| compound | theory | shortest C–Ni bond length between adsorbate and surface [Å] | C-C bond length of the adsorbed species [Å] | C–H bond length in the adsorbate [Å] |
|---|---|---|---|---|
| CH2C(ads) on Ni(111) | rev-vdW-DF2 | 1.84 | 1.38 | 1.09 |